First-principles data

MACE-MPA-0 (machine-learned potential) predicts that a neutral missing P atom in LiSrP in P63/mmc, hexagonal (24-atom simulation cell, with respect to the elemental phases) has an energy of formation of 3.80 eV.